Q: What does PBE give for a (110)-oriented C11b molybdenum digermanide surface (film thickness 7.1 Å)?
A: The DOS near E_F (about ±0.2 eV) is 0.772 states/eV per atom.

Q: What does PW91 give for B2 nickel monoaluminide?
A: The DOS near E_F (about ±0.2 eV) is 0.407 states/eV per atom and the mean Fermi velocity ⟨v_F⟩ is 7.457 10⁵ m/s.

Q: What does PBE give for copper zinc sulfide (CuZnS2) in P3m1?
A: The DOS near E_F (about ±0.2 eV) is 0.517 states/eV per atom, the G_H is 25.82 GPa, the E_VRH is 69.49 GPa, the stiffness matrix element C11 is 114.6 GPa, the stiffness matrix element C12 is 62.09 GPa and the stiffness matrix element C13 is 47.80 GPa.

Q: What does LDA give for a (110)-oriented face-centered cubic palladium surface (film thickness 5.5 Å) (remark: doubtful: the average over energy may be far from the value at the Fermi level itself, and can even change the other way)?
A: The DOS near E_F (about ±0.2 eV) is 2.226 states/eV per atom.

Q: What does PBEsol give for the (100) surface of Ni4GeSi in Pmn21 (3.7 Å film)?
A: The DOS near E_F (about ±0.2 eV) is 0.989 states/eV per atom.

Task: estimate the WC result for a (001)-oriented α-tungsten silicide surface (film thickness 11.7 Å).
Answer: DOS near E_F (about ±0.2 eV) 0.525 states/eV per atom

Task: estimate the PBE result for PtNiGe2 in P21/m.
Answer: DOS near E_F (about ±0.2 eV) 0.368 states/eV per atom

Q: What does revPBE+D3(BJ) give for a (110)-oriented intermetallic AuIn surface in P4/mmm (film thickness 15.6 Å) (remark: doubtful)?
A: The DOS near E_F (about ±0.2 eV) is 0.307 states/eV per atom.

Task: estimate the r2SCAN result for a (0001)-oriented C40 niobium disilicide surface in P6_422 (film thickness 6.6 Å).
Answer: DOS near E_F (about ±0.2 eV) 0.803 states/eV per atom

Q: What does PBE give for a (0001)-oriented intermetallic Cu3Sn surface in P6_3/mmc (film thickness 4.3 Å)?
A: The DOS near E_F (about ±0.2 eV) is 0.498 states/eV per atom.

Task: estimate the r2SCAN+rVV10 result for zirconium sulfocarbide MAX phase.
Answer: DOS near E_F (about ±0.2 eV) 0.196 states/eV per atom

Task: estimate the PBE result for the (10-10) surface of gallium monoselenide (GaSe) in P6_3/mmc (film thickness 13.1 Å).
Answer: DOS near E_F (about ±0.2 eV) 0.355 states/eV per atom

Q: What does PBE give for the (111) surface of NaTl-type LiZn in Fd-3m (14.2 Å film)?
A: The DOS near E_F (about ±0.2 eV) is 0.339 states/eV per atom.

Task: estimate the PBE result for the (001) surface of rock-salt TiN in Fm-3m (16.8 Å film).
Answer: DOS near E_F (about ±0.2 eV) 0.414 states/eV per atom

Task: estimate the PBE result for the (11-20) surface of yttrium disilicide (YSi2) in P6/mmm (film thickness 6.1 Å).
Answer: DOS near E_F (about ±0.2 eV) 0.386 states/eV per atom

Task: estimate the PBE result for a (11-20)-oriented TiVCN surface in R3m (film thickness 4.4 Å).
Answer: DOS near E_F (about ±0.2 eV) 0.527 states/eV per atom

Q: What does r2SCAN give for iridium cobalt cadmium silicide (IrCoCdSi) in P4mm?
A: The DOS near E_F (about ±0.2 eV) is 0.299 states/eV per atom, the mean Fermi velocity ⟨v_F⟩ is 6.663 10⁵ m/s, the spin polarization ratio near the Fermi energy is -13.98 % and the largest local magnetic moment (spin contribution) is 0.870 μ_B.

Task: estimate the PBEsol result for a (111)-oriented intermetallic IrSn2 surface in Fm-3m (film thickness 3.7 Å).
Answer: DOS near E_F (about ±0.2 eV) 0.405 states/eV per atom

Task: estimate the PBEsol result for a (010)-oriented intermetallic Ru2PtNi surface in Cm (film thickness 8.0 Å).
Answer: DOS near E_F (about ±0.2 eV) 1.528 states/eV per atom

Q: What does LDA give for the (001) surface of tin monocarbide (SnC) in Fm-3m (film thickness 11.9 Å) (remark: doubtful)?
A: The DOS near E_F (about ±0.2 eV) is 0.379 states/eV per atom.

Task: estimate the PBE result for a film, in (111) orientation, of intermetallic TiPt3 (≈9 Å thick, Pt → Ni substitution at the outermost Pt sites).
Answer: DOS near E_F (about ±0.2 eV) 0.613 states/eV per atom

Q: What does PBE+D3(BJ) give for a (110)-oriented Heusler InCu2Lu surface in Fm-3m (film thickness 4.6 Å)?
A: The DOS near E_F (about ±0.2 eV) is 0.499 states/eV per atom.

Q: What does PBE give for a (010)-oriented NiPtGeSi surface in P2_1/m (film thickness 7.2 Å)?
A: The DOS near E_F (about ±0.2 eV) is 0.553 states/eV per atom.

Task: estimate the LDA result for platinum nickel aluminum arsenide (PtNiAlAs) in Pmn2_1.
Answer: DOS near E_F (about ±0.2 eV) 0.319 states/eV per atom

Q: What does PBE give for the (100) surface of cobalt nickel boride (CoNiB2) in C2/m (film thickness 10.8 Å)?
A: The DOS near E_F (about ±0.2 eV) is 0.563 states/eV per atom.

Q: What does AM05 give for B20 NiSi in P213?
A: The DOS near E_F (about ±0.2 eV) is 0.346 states/eV per atom.

Task: estimate the PBEsol result for a film, in (111) orientation, of nickel disilicide (NiSi2) (≈12 Å thick, Si → Cu substitution at the outermost Si sites).
Answer: DOS near E_F (about ±0.2 eV) 0.334 states/eV per atom

Q: What does r2SCAN give for the (11-20) surface of zirconium tantalum carbide (ZrTa2C3) in P-3m1 (film thickness 9.6 Å)?
A: The DOS near E_F (about ±0.2 eV) is 0.335 states/eV per atom.

Q: What does PBE give for cerium iron nickel silicide (CeFeNiSi) in Cmcm (remark: doubtful)?
A: The DOS near E_F (about ±0.2 eV) is 1.363 states/eV per atom and the spin polarization ratio near the Fermi energy is 35.81 %.

Task: estimate the r2SCAN result for a (010)-oriented PbSi2Ge3 surface in Imm2 (film thickness 12.2 Å).
Answer: DOS near E_F (about ±0.2 eV) 0.186 states/eV per atom

Task: estimate the AM05 result for a film, in (100) orientation, of vanadium(IV) oxide (VO2) (≈9 Å thick, O → Se substitution at the outermost O sites).
Answer: DOS near E_F (about ±0.2 eV) 0.462 states/eV per atom, spin polarization ratio near the Fermi energy 74.38 % and largest local magnetic moment (spin contribution) 1.408 μ_B

Task: estimate the LDA result for a (001)-oriented intermetallic Ti3CuAl2 surface in P2/m (film thickness 20.4 Å).
Answer: DOS near E_F (about ±0.2 eV) 1.200 states/eV per atom and largest local magnetic moment (spin contribution) 0.000 μ_B